Within AM05, RbTe in P-62m is found to have a calculated largest spacing between adjacent energy levels near the Fermi level of 0.497 eV and a calculated energy gap between occupied and unoccupied states of 0.497 eV. Ag substituting for Ni in Ca3PtPd2Ni6 in C2/m (1 in 18) was studied in HSE06 (remark: doubtful: it includes the strain energy of another functional's geometry), where its substitutional energy equals 0.17 eV.